Task: estimate the r2SCAN result for Ca3Ag8 [Im-3m].
Answer: volume 22.2 Å³/atom

Task: estimate the r2SCAN result for PtSTe [P-6m2] (remark: doubtful: it includes the strain energy of another functional's geometry).
Answer: formation energy 0.07 eV/atom

Q: What does LDA give for B-phase vanadium(IV) oxide (+2.25% shear strain between [010] and [100])?
A: The density of states within about 0.4 eV of the Fermi level is 0.461 states/eV per atom, the spin polarisation near the Fermi level is 76.98 % and the largest spin moment on one atom is 1.124 μB.

Task: estimate the PBE result for PbSiGe2 [Pmm2] (+1.5% uniaxial strain along [100]).
Answer: longest distance from Pb to its first shell of neighbours 2.727 Å and mean transverse strain -0.380 %

Task: estimate the PBE result for indium monoarsenide (InAs) (+1.5% uniaxial strain along [111]).
Answer: energy relative to the unstrained cell 1.612 meV/atom and uniaxial stress, positive in tension 1.197 GPa

Task: estimate the PET-OMat-S (machine-learned potential) result for AuCu2AsS4 [P-42m].
Answer: formation energy -0.08 eV/atom

Task: estimate the GFN1-xTB (tight binding) result for SiSn [Fmmm] (-3.6% biaxial strain in the (010) plane) (remark: doubtful: it relaxed to a cell whose proportions differ from the given one's by over 8%).
Answer: lowest optical phonon at the zone centre (negative if imaginary) -40.55 cm⁻¹

Task: estimate the PBEsol result for HfSnSi2O8 [Immm].
Answer: bulk modulus 249 GPa